Computed values

LAK run on metacinnabar (HgS), (1 1 0) surface plane, 22.9 Å thin film (remark: doubtful: it includes the strain energy of another functional's geometry) finished: surface energy = 0.27 J/m2
PBEsol run on La2Rh2Cd in P4/mbm, (100) surface, 3.8 Å film finished: surface energy = 1.09 J/m2
PET-MAD-S 1.6 (machine-learned potential) run on Hf2CN in P-3m1, (10-10) surface, 5.5 Å film finished: surface energy = 2.80 J/m2
PBE run on MoSi2-type Hf2Cu in I4/mmm, (100) surface, 6.3 Å film (remark: doubtful: it includes the strain energy of another functional's geometry) finished: surface energy = 2.05 J/m2
PET-OMat-S (machine-learned potential) run on orthorhombic PtNiGeSi(1 0 0) in Pmn2₁, 5.3 Å thin film finished: surface energy = 1.30 J/m2
r²SCAN+D3(BJ) run on BaCu2As2 in I4/mmm, (100) surface, 6.3 Å film finished: surface energy = 1.07 J/m2
PBE+D3(BJ) run on trigonal CSi₃(112̄0) in P3m1, 6.8 Å thin film (remark: doubtful: it includes the strain energy of another functional's geometry) finished: surface energy = 0.94 J/m2
SevenNet-0+D3(BJ) (machine-learned potential) run on ferroelectric orthorhombic ZrO₂(1 0 0), 5.3 Å thin film (remark: doubtful: the cells may differ in a second way, such as a distortion that only some of them made, so their differences needn't come from the stated change) finished: surface energy = 1.31 J/m2; vs expt.: ZrO2 (amorphous): mean surface energy 0.5 J/m² (surface in air, drop solution calorimetry)
PBE run on rhombohedral InAlAsSb(112̄0) in R3m, 8.6 Å thin film (remark: doubtful: it includes the strain energy of another functional's geometry) finished: surface energy = 0.33 J/m2
PBEsol run on trigonal Ga₂AlN₃(112̄0) in P3m1, 7.9 Å thin film finished: surface energy = 2.10 J/m2
RPBE run on rhombohedral ordered Ga₀.₅Al₀.₅(101̄0) in R3̄m, 5.0 Å thin film (remark: doubtful: it includes the strain energy of another functional's geometry) finished: surface energy = 0.46 J/m2
WC run on RhAl3 in Pm-3m, (111) surface, 8.9 Å film (remark: doubtful: it includes the strain energy of another functional's geometry) finished: surface energy = 0.78 J/m2
LDA run on monoclinic NiBi₂(0 0 1) in C2/m, 16.4 Å thin film (remark: doubtful: it includes the strain energy of another functional's geometry) finished: surface energy = 0.51 J/m2
LDA run on AgLiS in Cmcm, (100) surface, 4.5 Å film finished: surface energy = 0.43 J/m2
PBEsol run on corundum V₂O₃(0001) in R3̄c, 7.1 Å thin film (remark: doubtful) finished: surface energy = 1.76 J/m2
PBE run on tetragonal FeNi₂(1 0 0) in I4/mmm, 5.0 Å thin film finished: surface energy = 2.38 J/m2